compound & symmetry & case & theory & remark & result \\
\hline
La2AlSi & P21/m & - & r²SCAN & - & electrons per atom (filled shells, La 5d) 2.1; band centre from the Fermi level (filled shells, La 5d) -1.53 eV; electrons per atom (filled shells, La 4f) 0.1; band centre from the Fermi level (filled shells, La 4f) -1.26 eV; electrons per atom (filled shells, Al 3p) 2.1; band centre from the Fermi level (filled shells, Al 3p) -1.86 eV \\
rutile GeO$_{2}$ & No. 136 & V$_{\mathrm{Ge}}$ defect, under the most favorable growth conditions for the defect & r²SCAN with HSE06 band edges & - & formation energy with Fermi level in mid gap 8.38 eV \\
copper fluoride (Cu$_{2}$F$_{5}$) & No. 15 & - & r²SCAN shifted to the HSE06 gap & - & refractive index at 589 nm 1.36 \\
Y$_{3}$RhPt$_{2}$In$_{2}$Sn & No. 38 & - & r²SCAN & - & field gradient Vzz (Pt) 41.9 ×10²¹ V/m²; field gradient's asymmetry (Pt) 0.06 \\
rubidium titanium vanadium sulfide (RbTiVS$_{4}$) & No. 8 & - & r²SCAN+SOC & - & orbital moments (spins along [1 0 0.45], V) -0.030 μB \\
rubidium mercury palladium bromide (Rb$_{2}$Hg$_{2}$PdBr$_{8}$) & No. 12 & holes in the valence band & HSE06+SOC & - & Seebeck coefficient at 900 K (doping 1e+18 per cm³) 766 μV/K; Seebeck coefficient at 900 K (doping 1e+19 per cm³) 567 μV/K; Seebeck coefficient at 900 K (doping 1e+20 per cm³) 369 μV/K; Seebeck coefficient at 900 K (doping 1e+21 per cm³) 173 μV/K \\
CaMgGe$_{2}$O$_{6}$ & No. 15 & Sb$_{\mathrm{Ge}}$ defect, under the most favorable growth conditions for the defect & r²SCAN with HSE06 band edges & - & formation energy with Fermi level at valence band top (charge +1) -1.29 eV; formation energy with Fermi level at valence band top (charge 0) 2.23 eV; formation energy with Fermi level at valence band top (charge -1) 6.09 eV \\
intermetallic NbIrZn$_{2}$ & No. 59 & - & r²SCAN & - & field gradient Vzz (Ir) -18.4 ×10²¹ V/m²; field gradient's asymmetry (Ir) 0.33 \\
lithium hafnium vanadium selenide (Li$_{3}$HfV$_{2}$Se$_{6}$) & No. 12 & - & HSE06 & - & computed band gap 1.18 eV \\
strontium aluminum oxide (SrAl$_{2}$O$_{4}$) & No. 5 & - & r²SCAN & signs depend on the cell's orientation & second-harmonic coefficient (d22) 0.06 pm/V \\
intermetallic Zr$_{6}$CoAu$_{2}$ & No. 189 & - & r²SCAN & - & quadrupole coupling size (Au) 410 MHz; highest NQR line (Au) 205 MHz \\
intermetallic Mg$_{3}$Ru$_{2}$Ga$_{3}$ & No. 189 & - & r²SCAN & - & universal anisotropy index 3.3 \\
LaCo6Zn6 & Immm & - & r²SCAN+SOC & - & orbital moments (spins along b, La) -0.008 μB; orbital moments (spins along a, La) -0.010 μB \\
AlGeO$_{3}$ & No. 162 & C$_{\mathrm{O}}$ defect, under the most favorable growth conditions for the defect & r²SCAN with HSE06 band edges & - & formation energy with Fermi level at valence band top (charge +4) 2.44 eV \\
La$_{2}$Ir$_{2}$Si$_{2}$B & No. 12 & - & r²SCAN & - & field gradient Vzz (Ir) -6.28 ×10²¹ V/m²; field gradient's asymmetry (Ir) 0.97 \\
VPd5Al & P4/mmm & - & r²SCAN+SOC & - & orbital moments (spins along c, V) 0.011 μB; orbital moments (spins along a, V) 0.012 μB \\
GeAs$_{4}$Te$_{7}$ & No. 164 & conduction electrons & r²SCAN+SOC & The undoped crystal's own electrons and holes change the coefficient by 10 μV/K or more up to 10¹⁸ per cm³ at 300 K, up to 10¹⁹ at 600 K and up to 10²⁰ at 900 K, and the second set's often at heavier doping and lower temperature too. Those values, of which some even have their sign reversed, hang on the gap, and on giving electrons and holes the same relaxation time. r2SCAN usually makes a gap too narrow & Seebeck coefficient at 300 K (doping 1e+19 per cm³) -170 μV/K; Seebeck coefficient at 300 K (doping 1e+21 per cm³) -39 μV/K \\
CaZnOS & No. 186 & O$_{\mathrm{S}}$ defect, under the most favorable growth conditions for the defect & r²SCAN with HSE06 band edges & - & formation energy with Fermi level in mid gap 0.72 eV \\
AgCu$_{2}$PS$_{4}$ & No. 121 & - & GW (G0W0@r²SCAN) & - & computed least direct gap 2.45 eV; computed band gap with spin-orbit coupling 2.43 eV; computed least direct gap with spin-orbit coupling 2.43 eV \\
intermetallic BaCa$_{2}$Au & No. 63 & Au-197 Mossbauer data & r²SCAN & - & quadrupole splitting (Au) 1.44 mm/s; field gradient Vzz (Au) 12.9 ×10²¹ V/m²; field gradient's asymmetry (Au) 0.60 \\
KHC$_{3}$O$_{2}$ & No. 14 & - & r²SCAN+SOC & The holes are so heavy that they may hop rather than move in bands, which the calculation assumes & undoped carriers of each sign (900 K) 1.1e+16 per cm³ \\
intermetallic VPt$_{3}$ & No. 59 & - & r²SCAN+SOC & - & orbital moments (spins along [1 0 0.13], V) 0.074 μB; orbital moments (spins along [−0.15 0 1], V) 0.078 μB \\
tetragonal Bi$_{2}$O$_{2}$Se(112) on tetragonal BaO$_{2}$(110) & - & - & r²SCAN+rVV10 with HSE06 band edges & - & conduction offset (film less substrate) -2.47 eV \\
CuSb$_{2}$Xe$_{2}$F$_{16}$ & No. 14 & - & r²SCAN+rVV10 shifted to the HSE06 gap & - & onset of direct absorption at 1 per μm 4.27 eV; computed onset above band gap 0.08 eV; onset of direct absorption at 10 per μm 6.96 eV \\
CaNb2O4 & Pbcm & Cl on O's site, site 4d at 0.49 0.64 0.25, in the growth that favours it most & r²SCAN with HSE06 band edges & further charges may be stable & formation energy with Fermi level at valence band top (charge +1) 1.56 eV \\
intermetallic Ti$_{3}$Fe$_{2}$In & No. 123 & - & r²SCAN+SOC & - & orbital moments (spins along c, Fe) 0.033 μB; orbital moments (spins along a, Fe) 0.036 μB \\
lithium osmium hydride (Li$_{4}$OsH$_{6}$) & No. 167 & at T = 300 K & r²SCAN & - & four phonon percent of heat carrying phonons scattering 20 \\
lanthanum bismuth arsenide (La$_{6}$BiAs$_{4}$) & No. 63 & - & r²SCAN+rVV10 & - & formation energy -1.59 eV per atom \\
intermetallic Y$_{2}$Au$_{4}$CdIn & No. 123 & - & r²SCAN & - & field gradient Vzz (Au) 1.60 ×10²¹ V/m²; field gradient's asymmetry (Au) 0.84; quadrupole coupling size (Au) 21.1 MHz; highest NQR line (Au) 11.7 MHz \\
barium phosphide (Ba$_{2}$P) & No. 64 & - & r²SCAN+rVV10 & - & volume 49.1 Å³ per atom \\
monoclinic Ba$_{2}$BiSbO$_{6}$ & - & Bi$_{\mathrm{Ba}}$ defect, under the most favorable growth conditions for the defect & r²SCAN with HSE06 band edges & further charges may be stable & formation energy with Fermi level at valence band top (charge +1) -0.39 eV \\
intermetallic Ba$_{7}$SrAu$_{3}$ & No. 8 & - & r²SCAN+rVV10 & - & field gradient Vzz (Sr) 0.33 ×10²¹ V/m²; field gradient's asymmetry (Sr) 0.56; quadrupole coupling size (Sr) 2.40 MHz; highest NQR line (Sr) 0.389 MHz \\